Simulation summary

At the DFT (r2SCAN) level, hexagonal Na6BeS4 (P6_3mc) (temperature: 300 K) shows a κL along a of 2.0 W m-1 K-1, a lattice thermal conductivity along [010] of 2.0 W m-1 K-1 and a lattice thermal conductivity along the c axis of 2.1 W m-1 K-1. At the HSE06+SOC level, monoclinic BeP2 (C2/c) shows a Seebeck coefficient along the maximum-conductivity direction at zero doping and T = 900 K of 30 μV K⁻¹, a Seebeck coefficient S of the undoped material at 900 K along the axis of second-highest conductivity of 86 μV K⁻¹ and a zero-doping Seebeck coefficient at 900 K in the third most conductive principal direction of -20 μV K⁻¹. According to DFT (r2SCAN), rock-salt HoSe (Fm-3m) (remark: without LO-TO splitting) has a highest optical phonon frequency at Γ of 188 cm⁻¹. According to HSE06+SOC, CB electrons in rhombohedral InGaAsP (R3m) has a (PF/τ)_max (300 K) of 1.2 ×10¹⁰ W/(m K² s), a (PF/τ)_max (600 K) of 5.5 ×10¹⁰ W/(m K² s) and a (PF/τ)_max (900 K) of 14 ×10¹⁰ W/(m K² s).